First-principles data

RaSnF6 [R-3] (at 6 GPa) was studied in DFT-PBEsol, where its average volume per atom equals 13.7 Å^3/atom.
Within DFT-PBEsol, GaAl$_2$N$_3$ [P4/nmm] (under an applied pressure of 5 GPa) is found to have a frequency of the lowest Γ-point optical mode (negative values denote imaginary frequencies) of 151.9 cm⁻¹, a lattice thermal conductivity (κ$_{xx}$ + κ$_{yy}$ + κ$_{zz}$)/3 at 300 K of 24.63 W m-1 K-1, a lattice thermal conductivity perpendicular to the c axis at 300 K of 28.04 W m-1 K-1, a c-axis phonon thermal conductivity κ$_{ph}$ at T = 300 K of 17.82 W m-1 K-1 and an isotropic average of the lattice thermal conductivity tensor at 300 K in the absence of isotopic disorder of 24.77 W m-1 K-1.
Hf$_5$ZrO$_6$ [P$\bar{6}$] was studied in DFT-PBEsol, where its electronic density of states near the Fermi level (within about 0.4 eV) equals 0.064 states/eV per atom.
Within DFT-PBEsol, InGaAlSb$_3$ [Cc] is found to have an average volume per atom of 30.6 Å^3/atom.
CsVI$_6$ [C2/m] was studied in DFT-PBEsol, where its electronic density of states near the Fermi level (within about 0.2 eV) equals 0.858 states/eV per atom, its spin polarisation in the vicinity of the Fermi level equals 56.11 % and its largest atomic spin magnetic moment equals 1.275 Bohr magnetons.
Within DFT (LDA), TiMo$_3$Se$_2$Te$_6$ [P3m1] is found to have a calculated bandgap of 0.00 eV.
Within r2SCAN+D3(BJ), double perovskite LiLa$_2$NbO$_6$ is found to have a frequency of the lowest Γ-point optical mode (negative values denote imaginary frequencies) of 72.59 cm⁻¹, an average electronic part of the relative permittivity of 4.622 and a directionally averaged long-wavelength refractive index of 2.150.
InGa5Sb6 [R3] was studied in MN12-SX, where its calculated direct gap E$_g$,dir equals 0.365 eV.
Within DFT-PBEsol, SrH$_2$PbO$_2$BrCl [Cm] is found to have an average volume per atom of 18.1 Å^3/atom.
zinc(II) sulfide [P3m1] was studied in HSEsol, where its calculated direct gap E$_g$,dir equals 3.253 eV. In experiments on ZnS (sphalerite, F-43m), the band gap is 3.6 eV.
Within rVV10, In$_2$GaTeSe$_2$ [P3m1] ([11$\bar{2}$0] axis strained uniaxially by +0.8%) is found to have an elastic strain energy of 0.307 meV per atom and a tension-positive uniaxial stress of 0.393 GPa.
Within DFT (r2SCAN), CoNi$_3$Si$_8$ [Cmmm] is found to have a unit cell dimension a of 7.572 angstrom, a b lattice parameter of 10.67 angstrom, a c lattice constant of 3.788 angstrom, a density of 4.988 g cm⁻³ and a ⟨d$_{NN}$⟩ of 2.299 angstrom.
Within r2SCAN+rVV10, GeNb$_3$C$_3$Sn [Pmm2] ((001)-plane biaxial strain: +0.5%) is found to have a frequency of the lowest Γ-point optical mode (negative values denote imaginary frequencies) of 40.80 cm⁻¹.
corundum V2O3 [R-3c] (-2% biaxial strain in the (11-20) plane) was studied in optB88-vdW, where its electronic density of states near the Fermi level (within about 0.2 eV) equals 0.340 states/eV per atom, its spin polarisation in the vicinity of the Fermi level equals 43.63 % and its largest atomic spin magnetic moment equals 1.006 Bohr magnetons. In experiments on unstrained V2O3 (R-3c), the ordered moment is 1.2 μB (for V).
RbMgTeI [P3m1] was studied in PET-OMAD-S (machine-learned potential), where its arithmetic mean of the Voigt and Reuss shear moduli equals 6.99 GPa, its Young's modulus (Voigt–Reuss–Hill average) equals 18.80 GPa, its single-crystal elastic constant C11 equals 31.93 GPa, its single-crystal elastic constant C12 equals 12.56 GPa, its single-crystal elastic constant C13 equals 14.12 GPa and its single-crystal elastic constant C33 equals 38.27 GPa.
Within hybrid DFT (HSE06), BiGaO$_3$ [Cm] ((001)-plane biaxial strain: -1%) is found to have a unit cell dimension a of 5.211 angstrom, a b lattice parameter of 5.179 angstrom, a c lattice constant of 4.825 angstrom, a density of 8.344 g cm⁻³, a ⟨d$_{NN}$⟩ of 1.948 angstrom and a smallest first-neighbour distance of gallium of 1.821 angstrom.
AgInZrTe$_3$ [P2$_1$/m] was studied in PET-MAD-S 1.6 (machine-learned potential), where its arithmetic mean of the Voigt and Reuss shear moduli equals 13.63 GPa, its Young's modulus (Voigt–Reuss–Hill average) equals 34.93 GPa, its Poisson's ratio (Voigt–Reuss–Hill average) equals 0.281, its longitudinal sound speed in the polycrystalline material equals 2.635 km/s, its transverse wave speed c$_T$ in a polycrystalline solid equals 1.453 km/s and its Debye temperature from elastic wave velocities equals 155.4 K.
Within PBEsol+D3, AlSn$_3$Cu$_2$ [Fmm2] ([010] axis strained uniaxially by -1.2%) is found to have a calculated bandgap of 0.00 eV.
WRu$_2$ [P6$_3$/mmc] was studied in DFT-PBEsol, where its average volume per atom equals 14.1 Å^3/atom.
Ti$_3$ReNi$_2$ [P4/mmm] ([100] axis strained uniaxially by -3%) was studied in DFT-PBEsol, where its frequency of the lowest Γ-point optical mode (negative values denote imaginary frequencies) equals 100.0 cm⁻¹.
Within DFT (r2SCAN), CaMg$_2$S$_3$ [Immm] is found to have an average volume per atom of 19.5 Å^3/atom.
TlInZnSiTe$_4$ [I222] was studied in hybrid DFT (HSE06), where its harmonic mean of the directional hole effective masses equals 0.418 m0.
NaAg3SnSe4 [P-43m] was studied in MS1, where its average volume per atom equals 29.6 Å^3/atom.
Within PET-MAD-S 1.6 (machine-learned potential), MgZnHg$_4$Se$_4$Te$_2$ [Cm] (under an applied pressure of 4 GPa) is found to have an average volume per atom of 27.6 Å^3/atom.